{"compound": "Ta3W2Cr3N4", "space_group": "P4mm", "system": "point defect C_N (next to 5 Ta and 1 W), 25% C substitution", "method": "LDA", "density of states within about 0.4 eV of the Fermi level [states/eV per atom]": 0.410}
{"compound": "Ge3C", "space_group": "P-4m2", "system": "point defect V_Ge^0 (next to 4 Ge), supercell of 32 atoms", "method": "PBE", "density of states within about 0.4 eV of the Fermi level [states/eV per atom]": 0.141}
{"compound": "Si5C3Ge2", "space_group": "I-4m2", "method": "r2SCAN+rVV10", "density of states within about 0.4 eV of the Fermi level [states/eV per atom]": 0.147}
{"compound": "Zr2S3Se", "space_group": "P3m1", "system": "P substituting for S (site 2 of 3), 1 in 12", "method": "GFN1-xTB (tight binding)", "remark": "doubtful: it relaxed to a cell whose proportions differ from the given one's by over 8%", "density of states within about 0.4 eV of the Fermi level [states/eV per atom]": 0.568}
{"compound": "RuCoPtNi", "space_group": "P4mm", "method": "revPBE", "density of states within about 0.4 eV of the Fermi level [states/eV per atom]": 1.290, "spin polarisation near the Fermi level [%]": -13.89, "largest spin moment on one atom [μB]": 1.266}
{"compound": "CaPd3O4", "space_group": "Pm-3n", "system": "point defect F_O, 1-in-16 replacement", "method": "MS2", "density of states within about 0.4 eV of the Fermi level [states/eV per atom]": 0.173}
{"compound": "ordered Sn0.1Si0.4Ge0.5", "space_group": "Cm", "system": "point defect V_Si^0 (site 3 of 4), supercell of 30 atoms", "method": "GFN1-xTB (tight binding)", "density of states within about 0.4 eV of the Fermi level [states/eV per atom]": 0.352}
{"compound": "Ti3Nb3Al2C4", "space_group": "P-3m1", "system": "Hf substituting for Ti (6-fold site), 16.7% Hf", "method": "PBE", "density of states within about 0.4 eV of the Fermi level [states/eV per atom]": 0.319}
{"compound": "ordered Ta0.5Nb0.5N", "space_group": "Imm2", "system": "point defect B_N (next to 4 Nb and 2 Ta), 25% B substitution", "method": "r2SCAN+SOC", "density of states within about 0.4 eV of the Fermi level [states/eV per atom]": 0.521}
{"compound": "Hf3Ge2", "space_group": "P4/mbm", "system": "point defect V_Hf^0 (4-fold site), supercell of 30 atoms", "method": "r²SCAN", "density of states within about 0.4 eV of the Fermi level [states/eV per atom]": 0.541}
{"compound": "Li2Ga", "space_group": "Cmcm", "system": "point defect V_Li^0 (8-fold site), supercell of 36 atoms", "method": "PBEsol", "density of states within about 0.4 eV of the Fermi level [states/eV per atom]": 0.275}
{"compound": "ordered Zr0.5Ti1.5Te2P", "system": "point defect V_P^0 (next to 4 Ti and 2 Zr) in a sheet, supercell of 20 atoms", "method": "LDA", "density of states within about 0.4 eV of the Fermi level [states/eV per atom]": 0.538}
{"compound": "YAuGe", "space_group": "Cmc21", "system": "Zr substituting for Y, 1 in 8", "method": "r²SCAN", "density of states within about 0.4 eV of the Fermi level [states/eV per atom]": 0.263}
{"compound": "MoPt2", "space_group": "Immm", "system": "point defect Pt_Mo^0, supercell of 27 atoms", "method": "r²SCAN", "density of states within about 0.4 eV of the Fermi level [states/eV per atom]": 0.653}
{"compound": "BaTaO3", "space_group": "Pm-3m", "system": "point defect Sr_Ba, 1-in-8 replacement", "method": "PBEsol", "remark": "doubtful", "density of states within about 0.4 eV of the Fermi level [states/eV per atom]": 0.258}
{"compound": "TiMoN2", "space_group": "P-3m1", "method": "LDA", "density of states within about 0.4 eV of the Fermi level [states/eV per atom]": 0.333}
{"compound": "ordered Zr0.5Ti0.5N", "space_group": "R-3m", "system": "Ti-site vanadium, 25% V substitution", "method": "r2SCAN+rVV10", "density of states within about 0.4 eV of the Fermi level [states/eV per atom]": 0.336, "spin polarisation near the Fermi level [%]": -5.67, "largest spin moment on one atom [μB]": 1.721}
{"compound": "α-ZrSi", "system": "point defect Si_i^0, supercell of 32 atoms", "method": "PBE", "density of states within about 0.4 eV of the Fermi level [states/eV per atom]": 0.346}
{"compound": "FeSe", "space_group": "P4/nmm", "method": "LDA (VWN)", "remark": "doubtful: a missing or small moment may come from starting with too little spin, or none", "density of states within about 0.4 eV of the Fermi level [states/eV per atom]": 0.799}
{"compound": "Ti2CGe MAX phase", "space_group": "P63/mmc", "method": "AM05", "density of states within about 0.4 eV of the Fermi level [states/eV per atom]": 0.413}
{"compound": "ordered In0.5Ga0.5Te", "space_group": "R-3m", "system": "point defect V_Ga^0, supercell of 28 atoms", "method": "r²SCAN", "density of states within about 0.4 eV of the Fermi level [states/eV per atom]": 0.355}
{"compound": "NbSSe", "space_group": "P-6m2", "system": "point defect V_Nb^0 (site 1 of 3), supercell of 36 atoms", "method": "PBE+D3(BJ)", "density of states within about 0.4 eV of the Fermi level [states/eV per atom]": 0.688}
{"compound": "FeAl", "space_group": "Pm-3m", "system": "neutral Al-on-Fe antisite, 32-atom cell", "method": "revPBE", "density of states within about 0.4 eV of the Fermi level [states/eV per atom]": 0.990, "spin polarisation near the Fermi level [%]": -56.72, "net spin moment of the cell [μB]": 8.549, "largest spin moment on one atom [μB]": 1.355}
{"compound": "Ti3CN2", "space_group": "P-3m1", "system": "neutral Ti vacancy (next to 6 N), 24-atom cell", "method": "PBEsol", "density of states within about 0.4 eV of the Fermi level [states/eV per atom]": 0.243}
{"compound": "Ir7Pt", "space_group": "P-1", "method": "PBE", "density of states within about 0.4 eV of the Fermi level [states/eV per atom]": 1.078}
{"compound": "MoN", "space_group": "P63/mmc", "system": "point defect Nb_Mo (site 2 of 2), 1-in-16 replacement", "method": "WC", "density of states within about 0.4 eV of the Fermi level [states/eV per atom]": 0.430}
{"compound": "Ga4N3As", "space_group": "Amm2", "method": "LDA", "density of states within about 0.4 eV of the Fermi level [states/eV per atom]": 0.079}
{"compound": "NbWTi2O8", "space_group": "Cmmm", "system": "neutral O vacancy (next to 2 Ti and 1 W), 24-atom cell", "method": "PBE", "density of states within about 0.4 eV of the Fermi level [states/eV per atom]": 0.464}
{"compound": "Pb3Si2C", "space_group": "I-4m2", "system": "point defect V_Si^0, supercell of 30 atoms", "method": "r²SCAN", "density of states within about 0.4 eV of the Fermi level [states/eV per atom]": 0.248}
{"compound": "BaSrZn2Ge2", "space_group": "P-6m2", "method": "PBE", "density of states within about 0.4 eV of the Fermi level [states/eV per atom]": 0.390}
{"compound": "NbMoN2", "space_group": "Pmm2", "system": "point defect C_N (next to 2 Mo and 4 Nb), 25% C substitution", "method": "PBE", "density of states within about 0.4 eV of the Fermi level [states/eV per atom]": 0.257}
{"compound": "ordered Hf0.5Ti0.5Si", "space_group": "P21/m", "system": "point defect Sc_Hf, 25% Sc-doped, at a (001) biaxial strain of -0.8% (ordered structure's axes)", "method": "SCAN", "density of states within about 0.4 eV of the Fermi level [states/eV per atom]": 0.370}